When K$_6$Na$_3$AlSb$_4$ (space group P6$_3$/mmc) is calculated with DFT-HSE06, the calculated direct band gap is 1.47 eV, the bandgap calculated with spin–orbit coupling (SOC) is 1.36 eV and the calculated minimum direct band gap with spin-orbit coupling is 1.38 eV. When CuAuSeS$_3$ (space group P2$_1$/m) is calculated with r2SCAN shifted to the HSE06 gap, the static refractive index n(0) is 3.40, the high-frequency relative permittivity is 11.6, the refractive index at a wavelength of 589 nm is 4.57, the Δn(λ → ∞) is 0.446, the birefringence (λ = 589 nm) is 1.416 and the direct absorption onset at α = 1 μm⁻¹ is 1.56 eV. We ran r2SCAN+rVV10 on Ba$_2$SeF$_2$ (space group Fddd) and found that its bulk-to-shear modulus ratio is 2.66, its longitudinal elastic wave velocity (v$_l$) is 3.85 km/s, its shear wave velocity is 1.93 km/s, its mean sound speed is 2.16 km/s, its θ$_{Debye}$ is 217 K and its κ$_L$,min is 0.49 W/(m·K). We ran r2SCAN+rVV10 shifted to the HSE06 gap on C2H4Li2N2O6S (space group P21/c) and found that its RI at 589 nm (45° from the c axis) is 1.62, its refractive index for 589 nm light polarised parallel to the b-axis is 1.65 and its RI at 589 nm (vibration direction 11° from a) is 1.78. We ran DFT-r2SCAN on V$_4$Mo$_5$Cr (space group P4/mmm) and found that its formation energy from the elements is -0.08 eV/atom. When Cu$_3$Cr$_3$Te$_8$ (space group R$\bar{3}$m) is calculated with DFT-r2SCAN, the largest sphere-integrated spin magnetic moment is 3.06 μ_B. When Sr$_8$PtN$_4$ (space group R$\bar{3}$m) is calculated with r2SCAN+rVV10, the Fermi-level DOS including spin-orbit effects is 0.13 per eV per atom. We ran DFT-r2SCAN on NdZn$_3$ (space group Pnma) and found that its electronic density of states at the Fermi level N(E$_F$) is 0.56 per eV per atom.